| Crystal | Symmetry | Case | Functional | Remark | Result |
|---|---|---|---|---|---|
| orthorhombic NiTa | Cmcm | - | HSE12s | - | volume 14.2 Å³ per atom |
| tetragonal Zn2CdBeTe4 | P-4m2 | - | r²SCAN | - | density 5.537 g/cm³; mean distance to the nearest neighbour 2.613 Å; lattice constant a 4.298 Å; lattice constant c 12.38 Å; mean distance from the Be site to its 4 nearest neighbours 2.520 Å |
| Ca3Y | Pm-3m | - | PBEsol | - | volume 37.8 Å³ per atom |
| Cu2MgTiS2Se2 | Fmm2 | - | PET-OMat-S+D3(BJ) (machine-learned potential) | - | bulk modulus 74 GPa |
| CaYRh4 | F-43m | - | LDA | - | volume 16.8 Å³ per atom |
| SnVS4 | R3m | on the lattice of SnMoS4 | r²SCAN+D3(BJ) | - | magnetic moment 0.17 μB per atom |
| cubic chromium diselenide (CrSe2) | Pa-3 | - | PBEsol | - | density of states within about 0.4 eV of the Fermi level 0.441 states/eV per atom; spin polarisation near the Fermi level -24.37 %; largest spin moment on one atom 2.357 μB |
| trigonal Al8YLa3 | P3m1 | - | PBEsol | - | formation energy -0.49 eV per atom |
| CdZn5S4Se2 | P3m1 | - | PBEsol | - | lowest optical phonon at the zone centre (negative if imaginary) 29.08 cm⁻¹ |
| monoclinic Nb4V | C2/m | - | HSE06 | doubtful: it relaxed to a cell whose proportions differ from the given one's by over 8% | theoretical band gap 0.00 eV |
| BaPbO3 | R-3 | - | PBEsol | - | formation energy -1.74 eV per atom |
| tetragonal AgCuHf | I4mm | - | r²SCAN | - | formation energy -0.02 eV per atom |